## zb-GaN supercell whose cation sublattice is 8.33% zinc and whose anion sublattice is 8.33% oxygen, no applied stress, one SQS realization with cell contents Ga₄₄Zn₄N₄₄O₄
r2SCAN+rVV10 results
Q_Bader(Ga), mean: 1.67 e
Q_Bader(Zn), mean: 1.15 e
Q_Bader(O), mean: -1.33 e
Q_Bader(N), mean: -1.65 e

## wurtzite GaN with Ca on 4.17% of the cation sites and Hf on 4.17% of the cation sites, stress-free, one quasi-random Ga44Ca2Hf2N48 cell
r2SCAN+rVV10 results
Q_Bader(Ga), mean: 1.66 e
Q_Bader(Ca), mean: 1.45 e
Q_Bader(Hf), mean: 2.34 e
Q_Bader(N), mean: -1.68 e

## Ga₀.₇₅Sc₀.₂₅N:Y (8.33 cat%), layered hexagonal structure with the layers fixed flat, no applied stress, one SQS realization with cell contents Ga₃₂Sc₁₂Y₄N₄₈
r2SCAN+rVV10 results
Q_Bader(Ga), mean: 1.66 e
Q_Bader(Y), mean: 1.98 e
Q_Bader(Sc), mean: 1.90 e
Q_Bader(N), mean: -1.75 e

## wurtzite GaN with In on 33.3% of the cation sites, (0001) film at +2% biaxial strain, one quasi-random Ga32In16N48 cell
r2SCAN+rVV10 results
Q_Bader(Ga), mean: 1.65 e
Q_Bader(In), mean: 1.56 e
Q_Bader(N), mean: -1.62 e

## Zn/Ta co-doped rocksalt GaN with 4.17% Zn and 2.08% Ta on the cation sites, no applied stress, one SQS realization with cell contents Ga₄₅Zn₂TaN₄₈
r2SCAN+rVV10 results
Q_Bader(Ga), mean: 1.76 e
Q_Bader(Ta), mean: 2.69 e
Q_Bader(Zn), mean: 1.22 e
Q_Bader(N), mean: -1.76 e

## wurtzite GaN containing 33.3 at.% yttrium relative to total cations, (0001) thin film under -3% biaxial strain, one quasirandom Ga₃₂Y₁₆N₄₈ supercell
r2SCAN+rVV10 results
Q_Bader(Ga), mean: 1.62 e
Q_Bader(Y), mean: 1.96 e
Q_Bader(N), mean: -1.73 e

## wurtzite GaN containing 16.7 at.% neodymium relative to total cations, no applied stress, one SQS realization with cell contents Ga₄₀Nd₈N₄₈
r2SCAN+rVV10 results
Q_Bader(Ga), mean: 1.63 e
Q_Bader(Nd), mean: 1.89 e
Q_Bader(N), mean: -1.67 e

## Be/Si co-substituted wurtzite GaN with cation-site fractions of 12.5% Be and 12.5% Si, no applied stress, one SQS realization with cell contents Ga₃₆Be₆Si₆N₄₈
r2SCAN+rVV10 results
Q_Bader(Ga), mean: 1.66 e
Q_Bader(Si), mean: 3.15 e
Q_Bader(Be), mean: 1.73 e
Q_Bader(N), mean: -1.86 e

## Ga/Ta co-doped tetragonal ZrO₂ (P42/nmc) with 12.5% Ga and 12.5% Ta on the cation sites, no applied stress, one SQS realization with cell contents Zr₂₄Ga₄Ta₄O₆₄
r2SCAN+rVV10 results
Q_Bader(Ga), mean: 2.01 e
Q_Bader(Zr), mean: 2.69 e
Q_Bader(Ta), mean: 3.03 e
Q_Bader(O), mean: -1.32 e

## wurtzite GaN containing 16.7 at.% boron relative to total cations, no applied stress, one SQS realization with cell contents Ga₄₀B₈N₄₈
r2SCAN+rVV10 results
Q_Bader(Ga), mean: 1.66 e
Q_Bader(B), mean: 2.21 e
Q_Bader(N), mean: -1.75 e

## tetragonal (P42/nmc) Hf0.5Zr0.5O2 with Ga on 12.5% of the cation sites and compensating vacancies on 3.12% of the O sites, clamped to the polar phase's (111) plane at 0% biaxial strain, in its own lowest orientation, one quasi-random Hf14Zr14Ga4O62 cell
r2SCAN+rVV10 results
remark: the tetragonal cell is distorted, and is tetragonal only on average
Q_Bader(Ga), mean: 1.98 e
Q_Bader(Hf), mean: 2.73 e
Q_Bader(Zr), mean: 2.69 e
Q_Bader(O), mean: -1.35 e

## polar orthorhombic (Pca21) ZrO2 with Ga on 12.5% of the cation sites and compensating vacancies on 3.12% of the O sites, (111) film at +2% biaxial strain, one quasi-random Zr28Ga4O62 cell
r2SCAN+rVV10 results
remark: the polar phase is strongly distorted
Q_Bader(Ga), mean: 2.00 e
Q_Bader(Zr), mean: 2.68 e
Q_Bader(O), mean: -1.34 e

## GaN:Sc (37.5 cat%), layered hexagonal structure with the layers fixed flat, no applied stress, one SQS realization with cell contents Ga₃₀Sc₁₈N₄₈
r2SCAN+rVV10 results
Q_Bader(Ga), mean: 1.67 e
Q_Bader(Sc), mean: 1.90 e
Q_Bader(N), mean: -1.75 e

## sphalerite-type GaN with Ca and Ta occupying 33.3% and 16.7% of the cation sublattice, respectively, no applied stress, one SQS realization with cell contents Ga₂₄Ca₁₆Ta₈N₄₈
r2SCAN+rVV10 results
Q_Bader(Ga), mean: 1.59 e
Q_Bader(Ta), mean: 2.41 e
Q_Bader(Ca), mean: 1.45 e
Q_Bader(N), mean: -1.68 e

## Ca/Si co-substituted wurtzite GaN with cation-site fractions of 16.7% Ca and 16.7% Si, (0001) thin film under +2% biaxial strain, one quasirandom Ga₃₂Ca₈Si₈N₄₈ supercell
r2SCAN+rVV10 results
Q_Bader(Ga), mean: 1.64 e
Q_Bader(Ca), mean: 1.46 e
Q_Bader(Si), mean: 3.11 e
Q_Bader(N), mean: -1.85 e

## Ge-doped layered hexagonal GaN with charge-compensating cation vacancies (Ge on 6.25%, vacancies on 2.08% of cation sites), layers held flat, no applied stress, one SQS realization with cell contents Ga₄₄Ge₃N₄₈
r2SCAN+rVV10 results
Q_Bader(Ga), mean: 1.71 e
Q_Bader(Ge), mean: 2.12 e
Q_Bader(N), mean: -1.70 e

## wurtzite Ga₀.₇₅Sc₀.₂₅N containing 2.08 at.% lutetium relative to total cations, no applied stress, one SQS realization with cell contents Ga₃₅Sc₁₂LuN₄₈
r2SCAN+rVV10 results
Q_Bader(Ga), mean: 1.65 e
Q_Bader(Sc), mean: 1.89 e
Q_Bader(Lu), mean: 1.93 e
Q_Bader(N), mean: -1.71 e

## Yb-doped rocksalt GaN with 16.7% of the cation sites substituted, no applied stress, one SQS realization with cell contents Ga₄₀Yb₈N₄₈
r2SCAN+rVV10 results
Q_Bader(Ga), mean: 1.70 e
Q_Bader(Yb), mean: 1.98 e
Q_Bader(N), mean: -1.75 e

## GaN:In (50 cat%), layered hexagonal structure with the layers fixed flat, no applied stress, one SQS realization with cell contents Ga₂₄In₂₄N₄₈
r2SCAN+rVV10 results
Q_Bader(Ga), mean: 1.67 e
Q_Bader(In), mean: 1.63 e
Q_Bader(N), mean: -1.65 e

## Li/Zr co-substituted wurtzite GaN with cation-site fractions of 2.08% Li and 4.17% Zr, no applied stress, one SQS realization with cell contents Ga₄₅Zr₂LiN₄₈
r2SCAN+rVV10 results
Q_Bader(Ga), mean: 1.66 e
Q_Bader(Zr), mean: 2.31 e
Q_Bader(Li), mean: 0.87 e
Q_Bader(N), mean: -1.67 e

## wurtzite GaN containing 33.3 at.% scandium relative to total cations, (0001) thin film under -1% biaxial strain, one quasirandom Ga₃₂Sc₁₆N₄₈ supercell
r2SCAN+rVV10 results
Q_Bader(Ga), mean: 1.65 e
Q_Bader(Sc), mean: 1.88 e
Q_Bader(N), mean: -1.73 e

## wurtzite GaN containing 8.33 at.% gadolinium relative to total cations, (0001) thin film under -3% biaxial strain, one quasirandom Ga₄₄Gd₄N₄₈ supercell
r2SCAN+rVV10 results
Q_Bader(Ga), mean: 1.66 e
Q_Bader(Gd), mean: 1.88 e
Q_Bader(N), mean: -1.68 e

## (Ga, Ta) co-doped monoclinic Hf₀.₅Zr₀.₅O₂ (P21/c) with 3.12% Ga and 3.12% Ta on the cation sites, no applied stress, one SQS realization with cell contents Hf₁₅Zr₁₅GaTaO₆₄
r2SCAN+rVV10 results
Q_Bader(Ga), mean: 2.02 e
Q_Bader(Hf), mean: 2.72 e
Q_Bader(Zr), mean: 2.68 e
Q_Bader(Ta), mean: 3.04 e
Q_Bader(O), mean: -1.35 e

## Mg/Ta co-substituted wurtzite GaN with cation-site fractions of 16.7% Mg and 8.33% Ta, no applied stress, one SQS realization with cell contents Ga₃₆Mg₈Ta₄N₄₈
r2SCAN+rVV10 results
Q_Bader(Ga), mean: 1.65 e
Q_Bader(Mg), mean: 1.70 e
Q_Bader(Ta), mean: 2.50 e
Q_Bader(N), mean: -1.73 e